First-principles data

1. Ni₉Zn₂Ga₆Al(0001) surface (space group No. 191): DFT-r2SCAN adsorption energy of H by r2SCAN -0.77 eV, adsorption energy of CH3 by r2SCAN 0.27 eV, adsorption energy of H less that of CH3 by r2SCAN -1.04 eV
2. Bi₂V₂WMoO₁₄ (space group No. 2): r2SCAN+rVV10 net moment 0.00 μB/atom
3. alpha-VTeO₄: r2SCAN+D4 energy of formation -1.90 eV/atom
4. AlAsS4 (space group P-42c), (001) surface: DFT-r2SCAN surface energy 0.05 J/m2